First-principles data

Within PBEsol, In2AlGaS6 [P1] is found to have a low-frequency dielectric constant of 10.4. MgCdZn2TeSe3 [Cm] (+0.75% [010]/[001] shear strain) was studied in r2SCAN, where its low-frequency dielectric constant equals 9.3. TaBiO5 [C2/c] (lattice parameters set to VBiO5 values) was studied in r2SCAN, where its low-frequency dielectric constant equals 9.7. Ba2Sb2O2Te3 [C2/m] was studied in PBEsol (remark: doubtful), where its low-frequency dielectric constant equals 53.6.